HSE06 gives rhombohedral B3 Cr1 (R-3m, rhombohedral) (using the ReB3 cell parameters) (remark: without LO-TO splitting) an ω_max(Γ) of 940 1/cm.

AM05 gives TiCo2Si (Fm-3m) (remark: without LO-TO splitting) an ω_max(Γ) of 334 1/cm.

PBEsol predicts that rhombohedral O6 Pb1 Ru1 Sc2 (R3, rhombohedral) (+2% isotropic strain within the (0001) plane) (remark: without LO-TO splitting) has an ω_max(Γ) of 601 1/cm.

PET-OMat-S (machine-learned potential) predicts that monoclinic Hg1 Sc2 Se2 Te2 (C2, monoclinic) (remark: without LO-TO splitting) has an ω_max(Γ) of 270 1/cm.